First-principles data

According to optB88-vdW, Cu_Si in yttrium disilicide [P6/mmm] (1 in every 16 substituted) (remark: doubtful: it includes the strain energy of another functional's geometry) has a substitution energy of -1.66 eV.
At the DFT-PBEsol level, V_Zn^{0} in B2 ScZn [Pm-3m] (simulation box of 32 atoms) shows an electronic density of states near the Fermi level (within about 0.4 eV) of 0.931 states/eV per atom.
According to DFT-r2SCAN, V_N^{0} in CsNiC2N2Br [I4/mmm] (simulation box of 28 atoms) (remark: doubtful: the result may have an error that comes from the set-up or the analysis) has an avg. 1NN radial relaxation around the defect (+ outward, − inward) of -0.145 Å and a greatest distance moved by any host atom of 0.280 Å.
According to DFT-r2SCAN, a (10-10)-oriented Pt3B2 surface [R-3c] (3.4 Å thick film) has a work function φ of 5.08 eV.